* LiPu4F10 in P-1, triclinic: r2SCAN+U ⟨q_Bader⟩(Li) 0.94 e, ⟨q_Bader⟩(Pu) 1.88 e, ⟨q_Bader⟩(F) -0.85 e
* Na2In2SeS3 in C2, monoclinic: r2SCAN+rVV10 hull distance 62 meV/atom, E_coh 3.47 eV atom⁻¹, density 3.53 g/cm³
* C15H15BrN2O3 in P-1, triclinic: r2SCAN+rVV10 effective mass of holes at 14° to the ab-plane normal 7.5 m0, hole effective mass at 6° from the b axis 16 m0
* Ti8CuBi2 in C2/m, monoclinic: r2SCAN n(Ti 3d) per atom summed over filled states 3.0, occupied Ti 3d band center relative to the Fermi level -1.31 eV, n(Cu 3d) per atom summed over filled states 9.7, occupied Cu 3d band center relative to the Fermi level -3.41 eV, n(Bi 6s) per atom summed over filled states 1.6, occupied Bi 6s band center relative to the Fermi level -12.12 eV